DFT results

Cd₂SiS₄ [I-42m]
functional: r2SCAN+D3(BJ)-ATM
lowest optical phonon at the zone centre (negative if imaginary): 64.44 cm⁻¹
mean electronic relative permittivity: 4.893
long-wavelength refractive index (mean over directions): 2.212
birefringence (extraordinary less ordinary index): -0.013

aluminum phosphide (AlP) [P4₂/mnm], -3% (100) biaxial strain
functional: DFT (r2SCAN)
energy relative to the unstrained cell: 13.99 meV/atom
mean in-plane stress, positive in tension: -3.402 GPa

ZnCd2Al2S6 [P1]
functional: HISS
theoretical band gap: 3.8 eV

Sn₂PbSi [P-6m2], ε = -3% along [0001], all other strain components zero
functional: DFT (PBEsol)
remark: without LO-TO splitting
highest zone-center phonon frequency: 417 cm-1

Ga3AlBi3N [Pmm2]
functional: hybrid DFT (HSE06)
theoretical band gap: 0.0 eV

InAl₃Ga₂N₆ [Cm], +1.5% (001) biaxial strain
functional: DFT (PBEsol)
static dielectric constant: 10

Pd₃Zn [I4/mmm]
functional: hybrid DFT (HSE06)
volume: 15 Å³/atom

TiF₂Cl₂ [P2/c], under 4.5 GPa pressure
functional: HSE06+D3(BJ)
lowest optical phonon at the zone centre (negative if imaginary): 77.58 cm⁻¹

CsCdBiCl6 [P312]
functional: AM05
mean electronic relative permittivity: 2.936
long-wavelength refractive index (mean over directions): 1.713
birefringence (extraordinary less ordinary index): -0.161

Ta4Al3 [P6/mmm]
functional: TM
density of states within about 0.2 eV of the Fermi level: 0.800 states/eV per atom

BaSe2 [I4/mcm], on the lattice of CaSe2
functional: hybrid DFT (HSE06)
theoretical smallest direct gap: 2.368 eV

K₂BiO₃F [I4mm]
functional: hybrid DFT (HSE06)
formation energy: -1.5 eV/atom